formula, case, method, remark, mean H-S ICOHP for added hydrogen bonded to 1 S [eV], average H–S ICOBI of added H atoms coordinated to 1 S
H-adsorbed monolayer MoS2 at a coverage of 8.6 H nm⁻², 1.40 nm² supercell, r²SCAN+rVV10, "a rebuilt layer, which a real surface needn't reach; from a provisional projection", -6.50, 0.81